compound & symmetry & system & theory & result \\
\hline
Ta$_2$VC$_3$ & Immm, no. 71 & - & r²SCAN & largest V–ligand distance in the first coordination shell 2.194 Å \\
Ba$_2$FeVO$_6$ & Pmm2, no. 25 & -0.8% strain applied along the [100] axis & PBEsol & largest V–ligand distance in the first coordination shell 1.934 Å; average transverse strain 0.351 % \\
Ti$_3$VO$_8$ & Cm, no. 8 & -2% equibiaxial strain in (001) & r²SCAN & largest V–ligand distance in the first coordination shell 1.668 Å; strain component in the direction normal to (001) 1.816 % \\
TaVO$_5$ & P2$_1$/m, no. 11 & -2% equibiaxial strain in (100) & PBE & largest V–ligand distance in the first coordination shell 1.994 Å; strain component in the direction normal to (100) 2.243 % \\